Simulation summary

1. ordered Hf0.5Zr0.5Cu (space group #8), (22-1) face: r2SCAN surface energy γ 1.79 J m⁻²